{"formula": "Zr2B(11-20)", "sg": "R3m", "case": "thickness t = 7.9 Å", "xc": "r2SCAN", "remark": "doubtful: the cells may differ in a second way, such as a distortion that only some of them made, so their differences needn't come from the stated change", "work function φ [eV]": 3.17}
{"formula": "LaY2RhPd2Sn3(010)", "sg": "Amm2", "case": "thickness t = 12.9 Å", "xc": "GAM", "work function φ [eV]": 3.24}
{"formula": "Mg2YGa4(001)", "sg": "C2/c", "case": "thickness t = 8.7 Å", "xc": "GAM", "work function φ [eV]": 3.72}
{"formula": "Ti5RhPd4", "sg": "P4/mmm", "case": "(101) surface, 8.4 Å film", "xc": "r2SCAN-L", "work function φ [eV]": 3.87}
{"formula": "Ta5W4Zn(101)", "sg": "P4/mmm", "case": "thickness t = 12.7 Å", "xc": "r2SCAN+SOC", "work function φ [eV]": 3.95}
{"formula": "B1 thorium monocarbide(001)", "case": "thickness t = 5.3 Å", "xc": "HSE06", "remark": "doubtful", "work function φ [eV]": 2.76}
{"formula": "Pd4Cu3Ga2(10-10)", "sg": "P-3m1", "case": "thickness t = 3.6 Å", "xc": "r2SCAN", "remark": "doubtful", "work function φ [eV]": 4.61}
{"formula": "KBiTe2(10-10)", "sg": "R-3m", "case": "thickness t = 5.2 Å", "xc": "r2SCAN", "work function φ [eV]": 4.81}
{"formula": "Li2TlMnBr6(100)", "sg": "P-1", "case": "thickness t = 20.8 Å", "xc": "LDA", "work function φ [eV]": 5.74}
{"formula": "Nb2IrPd", "case": "slab model of the (110) surface, slab thickness of about 8 Å", "xc": "LDA", "work function φ [eV]": 4.51}
{"formula": "Rh2Ni3", "case": "slab model of the (0001) surface, ~10 Å slab cut parallel to {111} of the cubic parent structure, with Pt occupying the outermost Ni sites", "xc": "PBEsol", "work function φ [eV]": 5.69}
{"formula": "Sc6Ag5Sn", "case": "(001) film, about 7 Å thick ({110} on the underlying cubic axes), with Mg for the outermost Ag", "xc": "HSEsol", "work function φ [eV]": 4.19}